DFT results

formula & theory & ideal work of separation [J m-2] & smallest cross-interface atomic separation [Å] & contact potential [eV] \\
\hline
Cmcm TiSi2(010) on Pm-3n Nb3Te(110), fit 2 & r2SCAN+rVV10 & 5.25 & 2.50 & 1.67 \\